At the derived from a search for surface states (r2SCAN) level, beryllium telluride (F-43m) shows a share of the crystal's semilocal gap that the face keeps of 85 %. At the derived from a search for surface states (r2SCAN) level, cubic barium stannate shows a share of the crystal's semilocal gap that the face keeps of 35 %. According to derived from a search for surface states (r2SCAN+rVV10), spinel cadmium aluminum selenide (remark: may differ on a face or cut of like energy) has a share of the crystal's semilocal gap that the face keeps of 60 %. At the derived from a search for surface states (r2SCAN+rVV10) level, Cd4TeSe3 (Pmm2) (remark: may differ on a face or cut of like energy) shows a share of the crystal's semilocal gap that the face keeps of 96 %. At the derived from a search for surface states (r2SCAN) level, Cd2Si2AsP3 (C2) (remark: may differ on a face or cut of like energy) shows a share of the crystal's semilocal gap that the face keeps of 74 %. According to derived from a search for surface states (r2SCAN+rVV10), defect chalcopyrite CdAl2Te4 (I-4) (remark: may differ on a face or cut of like energy) has a share of the crystal's semilocal gap that the face keeps of 71 %. According to derived from a search for surface states (r2SCAN), AlGa3N4 (Cm) (remark: may differ on a face or cut of like energy) has a share of the crystal's semilocal gap that the face keeps of 80 %. At the derived from a search for surface states (r2SCAN) level, weberite-type TaHo3O7 (remark: 4f levels left out) shows a share of the crystal's semilocal gap that the face keeps of 97 %. According to derived from a search for surface states (r2SCAN), Bi4V2O11 (P21/c) has a share of the crystal's semilocal gap that the face keeps of 87 %. According to derived from a search for surface states (r2SCAN), In6Ra4O13 (Iba2) has a share of the crystal's semilocal gap that the face keeps of 93 %. According to derived from a search for surface states (r2SCAN), ZnMg2O3 (Immm) (remark: may differ on a face or cut of like energy) has a share of the crystal's semilocal gap that the face keeps of 85 %. According to derived from a search for surface states (r2SCAN), Zn2PN3 (Cmc21) has a share of the crystal's semilocal gap that the face keeps of 94 %. At the derived from a search for surface states (r2SCAN) level, BeZnTe2 (I-42d) (remark: may differ on a face or cut of like energy) shows a share of the crystal's semilocal gap that the face keeps of 94 %. According to derived from a search for surface states (r2SCAN), SnPtS (P213) has a share of the crystal's semilocal gap that the face keeps of 74 %. At the derived from a search for surface states (r2SCAN) level, RhSbS (P213) shows a share of the crystal's semilocal gap that the face keeps of 43 %. According to derived from a search for surface states (r2SCAN), Al3GaN4 (Cm) (remark: may differ on a face or cut of like energy) has a share of the crystal's semilocal gap that the face keeps of 71 %. According to derived from a search for surface states (r2SCAN), TaZn2N3 (Cmc21) has a share of the crystal's semilocal gap that the face keeps of 97 %. At the derived from a search for surface states (r2SCAN) level, Be2CdSe3 (Cmc21) (remark: may differ on a face or cut of like energy) shows a share of the crystal's semilocal gap that the face keeps of 100 %. According to derived from a search for surface states (r2SCAN), MoZn3N4 (Pmn21) (remark: may differ on a face or cut of like energy) has a share of the crystal's semilocal gap that the face keeps of 93 %. According to derived from a search for surface states (r2SCAN), β-NaFeO2-type zinc germanium nitride (remark: may differ on a face or cut of like energy) has a share of the crystal's semilocal gap that the face keeps of 89 %. At the derived from a search for surface states (r2SCAN) level, Sn2Ge2O7 (C2) shows a share of the crystal's semilocal gap that the face keeps of 92 %. At the derived from a search for surface states (r2SCAN) level, Al2GaAs3 (Cc) (remark: may differ on a face or cut of like energy) shows a share of the crystal's semilocal gap that the face keeps of 70 %. According to derived from a search for surface states (r2SCAN), HfCa4N4 (P-1) has a share of the crystal's semilocal gap that the face keeps of 66 %. According to derived from a search for surface states (r2SCAN), Cu2ZnSiTe2Se2 (C2) has a share of the crystal's semilocal gap that the face keeps of 0.00 %.